| crystal | space group | case | theory | remark | result |
|---|---|---|---|---|---|
| am-InGaZnO4 | - | O atom (bonded to 2 In, 1 Ga and 1 Zn at 1.85 to 2.55 Å), pristine structure from quench run 3 | LAK on r²SCAN geometries | such values missed their lab check; a learned potential made the glass | ¹⁷O quadrupolar coupling constant C_Q 2.67 MHz |
| S substituting for Ni at the metastable form of the coincidence interface of Si-terminated NiSi2(111) with O-terminated α-quartz SiO2(0001) | - | one solute atom per 0.88 nm², matched at 7:4 surface cells, rotated by 19.1°, SiO2 strained by 2.4% and 2.4% | RPBE | not checked against measurements; an idealized interface, with no sites tried inside the SiO2; the partner has distorted; the clean interface may be only metastable; the solute relaxes over 1 Å off that site | solute binding energy at the most stable site relative to a substitutional site in bulk NiSi2, negative if bound -3.33 eV |
| surface-hydroxylated α-Al2O3(0001) with bridge-bonded OH at an areal density of 15.3 nm⁻² | - | band of the bend of OH bonded to two Al (the 2nd highest in wavenumber of 3 such; one mode per cell) at the reacting site before the step O-H* + Hf(MeCp)2Me(OMe) → O-Hf(MeCp)2(OMe)* + CH4, cell area 1.4 nm² | rev-vdW-DF2 | not checked against measurements; less sure, as it couples to atoms that were held | integrated IR absorption intensity per cell, polarised along the surface normal 0.1 km/mol |
| isolated Na⁰–Ir⁰ atom pair | - | lowest electronic state located, positive if the negative end points away from Ir | scalar-relativistic r²SCAN | - | dipole moment at a separation of 0.25 Å 2.44 D; dipole moment at a separation of 0.3 Å 1.45 D; dipole moment at a separation of 0.35 Å 1.20 D; dipole moment at a separation of 0.4 Å 0.35 D; dipole moment at a separation of 0.45 Å -0.85 D; dipole moment at a separation of 0.5 Å 0.33 D |
| one Fe atom on an ideal, vacancy-free GaS ML membrane (freestanding) | - | at the site where it adsorbs | r²SCAN+rVV10 | this method missed its lab check | absolute out-of-plane displacement from the sheet mid-plane 3.90 Å |
| bare Rh(111) facet | - | reaction HfCl4 → HfCl3* + Cl* (dissociative adsorption), 0.99 nm² surface cell | r²SCAN+rVV10 | this method missed its lab check on barriers; r2SCAN+rVV10's magnetism here may be an artefact | ΔE‡ (from the adsorbed state) 0.16 eV; transition-state energy relative to the separated reactants -2.52 eV; reverse activation barrier Ea(rev) 0.00 eV |
| reaction NiCp2* → Ni(cyclo[CCHCHCHCH])(Cp)* + H* on Si-terminated NiSi2(111) | - | - | RPBE//rev-vdW-DF2 | this method puts whole depositions too far uphill | energy change of the surface reaction, each species adsorbed on its own -0.49 eV |
| bare (110)-oriented molybdenum surface | - | N atom (in C4H12N2Sn; bonded to 2 C and Sn) of reacted Sn(NMe2)4 (split into C4H12N2Sn (on Mo) and 2 × C2H6N (on Mo)), coverage 0.89 × 10¹⁴ cm⁻² | r²SCAN+rVV10 | other products may be lower | shortest N–C bond length 1.44 Å; largest bond length d(N–C) 1.45 Å; N–Sn bond length 2.07 Å; height along the surface normal, measured from the adsorbate-free slab's topmost heavy atom 4.3 Å |
| orthorhombic HfO2 | Pca2_1, no. 29 | As interstitial | r²SCAN | - | nearest-neighbour As–O distance, charge state +5 1.81 Å; nearest-neighbour As–O distance, charge state +3 1.73 Å; nearest-neighbour As–O distance, charge state +1 1.84 Å; nearest-neighbour As–O distance, charge state -1 1.87 Å |
| Al(N(CH3)2)F2 on the Al/Rh-terminated RhAl(110) surface | - | - | r²SCAN+rVV10//rev-vdW-DF2 | the same calculation in rev-vdW-DF2 missed its lab check on binding energies | harmonic Gibbs free energy of adsorption at 10 Pa and 200 °C -1.28 eV; harmonic Gibbs free energy of adsorption at 10 Pa and 300 °C -0.99 eV; harmonic Gibbs free energy of adsorption at 10 Pa and 400 °C -0.70 eV |
| am-In2O3 | - | O atom (bonded to 4 In; 2.90 Å from the defect) at an O vacancy (charge +2; the missing O was bonded to 4 In; nearest metals In at 1.9 Å, In at 2.3 Å, In at 2.6 Å, In at 2.8 Å and In at 3.0 Å) | r²SCAN | not checked against measurements; a learned potential made the glass; without the cell's charged background, about 0.2 eV higher per unit of positive charge; with the core hole its sign may differ | initial-state O 1s core-level binding energy shift relative to the O average in the defect-free film 0.88 eV; O 1s BE shift (initial state only, same atom, defective minus pristine) 0.28 eV |
| an extra In atom in hydrogenated amorphous silicon nitride (SiN:H) with 20% H | - | Fermi level at mid-gap | DD-PBE0 on r²SCAN geometries | not checked against measurements; the glass is a bond-switching model; the guest binds to a flaw of the glass in some cells | most stable charge state 1 e |
| amorphous SiO2 with 4.1×10¹⁴ OH/cm² | - | reaction O-H* + HfCp(NMe2)3 → O-Hf(C5H5)(NMe2)2* + HNMe2 (HfCp(NMe2)3 = (cyclopentadienyl)tris(dimethylamido)hafnium) at a full inhibitor layer of methanesulfonic acid (bound by MeSO3H + OH* → CH3SO3* + H2O; 3.4 per nm²), less one molecule per cell,, 1.45 nm² supercell | r²SCAN+rVV10 | an unconfirmed saddle; one patch of a glass that a learned potential made; the slab has a lower form | Bader net atomic charge of the reacting O at the saddle point -1.59 e; Bader net atomic charge of the reacting H at the saddle point 0.40 e; Bader net atomic charge of the reacting Hf at the saddle point 2.43 e; Bader net atomic charge of the reacting N at the saddle point -1.13 e |
| Ce-doped m-HfO2 (P21/c), 6.25 cat% Ce | - | -2% biaxial strain relative to the polar phase's (111) plane, lowest-energy orientation for this phase, one Hf30Ce2O64 SQS cell | r²SCAN+rVV10 | the monoclinic phase is strongly distorted | mean Born dynamical charge of Ce 5.39 e; mean Born dynamical charge of Hf 5.20 e; mean Born dynamical charge of O -2.61 e |
| amorphous WO3 with 4.1 OH per nm² (a model of tungsten's native oxide) | - | reaction O-[C5H13O2Si]* + Hf(NMe2)4 → O-Hf(NMe2)3* + [C5H13O2Si]NMe2 (Hf(NMe2)4 = tetrakis(dimethylamido)hafnium) at a full inhibitor layer of trimethoxy(propyl)silane (bound by Si(nPr)(OMe)3 + H* → SiC5H13O2* + CH4O; 2.0 per nm²), less one molecule per cell,, 1.46 nm² cell | optB88-vdW//r²SCAN+rVV10 | not checked against measurements; one patch of a glass that a learned potential made; the separated products may be too high | reaction energy between isolated reactants and isolated products -0.44 eV |
| monoclinic (P21/c) ZrO2 with Sr on 6.25% of the cation sites and compensating vacancies on 3.12% of the O sites, with the dopants filling adjacent cation planes in turn, normal to the polar phase's b axis | - | stress-free, Zr30Sr2O62 cell | r²SCAN+rVV10 | - | ECN(Sr) 5.9; mean bond length at Sr sites 2.430 Å; ECN(Zr) 6.5; mean bond length at Zr sites 2.136 Å; ECN(O) 3.3; mean bond length at O sites 2.141 Å |
| otherwise H-saturated Si(110) | - | reaction Si3H8(g) → SiH(SiH3)2* + H* (dissociative adsorption) at two bonded surface atoms (bare Si and bare Si), 1.25 nm² surface cell | transition-state theory on HSE06-D3(BJ)//r²SCAN+rVV10 with a CCSD(T) cluster correction | r2SCAN+rVV10 missed its lab check on barriers | log₁₀ of the rate of crossing the barrier from the gas, per free site, in s⁻¹, at p = 1 Torr and T = 400 °C 1.5; log₁₀ of the rate of crossing the barrier from the gas, per free site, in s⁻¹, at p = 1 Torr and T = 600 °C 1.3; log₁₀ of the rate of crossing the barrier from the gas, per free site, in s⁻¹, at p = 1 Torr and T = 800 °C 1.2; log₁₀ of the rate of crossing the barrier from the gas, per free site, in s⁻¹, at p = 1 Torr and T = 1000 °C 1.2; common logarithm of the rate constant in s⁻¹ for the adsorbed reactant to cross the barrier at 400 °C 9.4; common logarithm of the rate constant in s⁻¹ for the adsorbed reactant to cross the barrier at 600 °C 10.1 |
| SiO2 on (001) silicon | - | O atom (bonded to 2 Si at 1.63 Å with an angle of 128°; 3.2 Å from the defect's centre; 2.1 Å into the amorphous SiO2 from the interface) at an O dangling bond (backed by one Si) with Cl in place of the O (charge 0; 4.0 Å into the amorphous SiO2 from the interface) in a stack | HSE06 ΔSCF | atoms' shifts narrowly missed their lab check; one small model of the interface | XPS binding-energy shift of O 1s from the same atom's defect-free value -0.29 eV |
| reaction InCl3(OH2)(g) → InCl3(g) + H2O(g) | - | - | PBE0-D3(BJ)//ωB97X-D3(BJ) | not checked against measurements | ΔE_diss(0 K) 0.77 eV |
| W on the Ti site at the (113) twin boundary in C54 TiSi2 | - | on the Ti site 2.0 Å from the boundary plane, 1 solute atom per 0.72 nm², a < b < c setting | r²SCAN | not checked against measurements | solute segregation energy, referenced to a substitutional site in bulk TiSi2 (negative values favour segregation) 0.40 eV |
| the gas-phase dissociative electron attachment e⁻ + SiH3(dmae) → SiH2(dmae) + H⁻ | - | dmae: 2-dimethylaminoethoxo | B2GP-PLYP-D3(BJ)//ωB97X-D3(BJ) | not checked against measurements | thermodynamic energy threshold E_thr at 0 K 3.24 eV |
| reaction Si3H8* + I* → SiH3SiH2SiH2* + HI* on Sc/Si-terminated ScSi(010) (axes c < a < b) | - | - | RPBE//rev-vdW-DF2 | not checked against measurements; the program warned about an electronic state | energy change of the surface reaction, each species adsorbed on its own 1.93 eV |
| Si on Al's site in a stack of amorphous Al2O3 between Ru(0001) electrodes | - | interface 1, 2.4 Å from the electrode's outermost plane, site bonded to 3 O and 2 Ru, 10.5×10¹³ /cm² | LAK | one site in one model; not checked against measurements | formation energy at the electrode's Fermi level (against Si and fcc Al) 1.25 eV |
| wurtzite AlN | - | Ta dopant on an Al site, q = +2, defect density 1×10²⁰ cm⁻³, without phonon-carrier scattering | PBEsol (partly with r²SCAN force constants) + T-matrix and Boltzmann transport | the same calculation in r2SCAN missed its lab check on dopants that give free carriers; the defect's scattering is probably a little low | mean phonon-defect scattering rate τ⁻¹ at 2 THz from the force-constant perturbation VK alone 0.49 ns⁻¹; mean phonon-defect scattering rate τ⁻¹ at 3 THz from the force-constant perturbation VK alone 2.7 ns⁻¹; mean phonon-defect scattering rate τ⁻¹ at 4 THz from the force-constant perturbation VK alone 8.8 ns⁻¹; mean phonon-defect scattering rate τ⁻¹ at 6 THz from the force-constant perturbation VK alone 51 ns⁻¹; mean phonon-defect scattering rate τ⁻¹ at 8 THz from the force-constant perturbation VK alone 47 ns⁻¹; mean phonon-defect scattering rate τ⁻¹ at 12 THz from the force-constant perturbation VK alone 60 ns⁻¹ |
| tetragonal ZrO2 | P4_2/nmc, no. 137 | tetragonal structure, in shear on (010) along [100], other stresses relaxed | GGA-PBEsol | past the first instability in r2SCAN | shear stress (true) at 22.8% applied shear strain 22.5 GPa; shear stress (true) at 24.5% applied shear strain 19.8 GPa |
| tetragonal MoSi2 | I4/mmm, no. 139 | dissolved Ge, chemical potentials bounded by the elemental phases or spontaneous vacancy formation, competing compounds not considered | r²SCAN | not checked against measurements; may not be converged with the cell's size; a lower, disordered structure isn't counted; this route is in doubt | activation energy for interstitial diffusion at equilibrium under Mo-rich conditions, referenced to the most stable site 6.89 eV; activation energy for interstitial diffusion at equilibrium under Si-rich conditions, referenced to the most stable site 6.19 eV |
| β-Si3N4 | P6_3/m, no. 176 | Ta interstitial, charge +3, spin 1, about S6 symmetry, nucleus: Si with 4 N at 1.71 to 1.80 Å, 3.48 Å from the atom with the most spin, mean of 6 alike | PBEsol on HSE06 geometries | the isotropic part lacks core polarization | ²⁹Si a_iso -10.1 MHz; anisotropic HF interaction constant b for ²⁹Si (defined by A∥ = a + 2b) -0.65 MHz |
| bare Ru(0001) | - | H2 adsorbed on a full inhibitor layer of ethanol (bound by EtOH → C2H5O* + ½ H2; 5.7 per nm²), 1.57 nm² cell | RPBE//r²SCAN+rVV10 | r2SCAN+rVV10 missed its lab check on layers' densities and losses; includes a rearrangement of the surface; the adsorbed molecule has a nearly broken bond | non-dissociative adsorption energy (negative if bound) 0.34 eV |
| reaction tmm* → CH2C(CH)CH2* + H* on Mo/N-terminated β-Mo2N(001) | - | tmm: trimethylenemethane | r²SCAN+rVV10//rev-vdW-DF2 | not checked against measurements; the program warned about an electronic state | energy change of the surface reaction, each species adsorbed on its own 0.01 eV |
| elementary step SiF4* + * → SiF3* + F* on Ir(111) | - | - | RPBE//rev-vdW-DF2 | the reactant is unbound in this method, so this means little | transition-state energy relative to the adsorbed reactant 1.38 eV |
| the gas-phase reaction SnMe3(OEt) → SnMe3(OH) + C2H4 | - | - | r²SCAN-D4//PBE0-D3(BJ) | not checked against measurements | enthalpy change of the reaction at 298 K 61.1 kJ/mol |
| orthorhombic HfSi | Pnma, no. 62 | (1 1 1) face, outer planes as cut: Si/Hf/Si/Si at depths of 0.0/0.1/0.8/1.2 Å, axes: 6.9 × 3.8 × 5.2 Å | RPBE//rev-vdW-DF2 | not checked against measurements | work function Φ 4.02 eV |